Crystal  System  Functional  Remark  Result
Mg and Si co-doped wurtzite Al0.75Sc0.25N (8.33% and 8.33% of cation sites, respectively)  single-domain, fully relaxed Al28Sc12Si4Mg4N48 supercell, one special quasi-random structure  r2SCAN+rVV10  not checked against measurements  elastic tensor component C11 318 GPa; elastic tensor component C12 146 GPa; elastic tensor component C13 125 GPa; elastic tensor component C33 238 GPa; elastic tensor component C44 103 GPa
CH3CH2I* dissociation to CH2CH2I* + H* at the (111) surface of iridium  -  harmonic transition-state theory on RPBE//rev-vdW-DF2  further bonds break past the saddle  log10 k_f(200 °C) in s⁻¹ 10.6; log10 k_f(300 °C) in s⁻¹ 11.0; log10 k_f(400 °C) in s⁻¹ 11.3; log10 of the reverse reaction rate per site in s⁻¹ at unit coverages and 300 °C 12.1; log10 of the probability of reaction per surface impingement from the gas at 300 °C -4.3